orthorhombic HfO2 (Pbcn, nonpolar) doped with 3.12 cation% La and 1.56 anion% H (stress-free, Hf31LaO63H SQS supercell, one configuration) was studied in DFT (PBEsol) (remark: not checked against measurements), where its energy above the polar orthorhombic phase (Pca2_1) equals 64.8 meV per formula unit.